DFT results

[r²SCAN shifted to the HSE06 gap] intermetallic LiZrIrPb (F-43m, No. 216): long-wavelength refractive index = 3.97, optical permittivity ε_opt = 15.8, index of refraction n for 589 nm light = 4.84, E_onset (direct absorption, α = 1/μm) = 2.37 eV, calculated absorption onset energy minus bandgap = 0.38 eV, E_onset (direct absorption, α = 10/μm) = 2.54 eV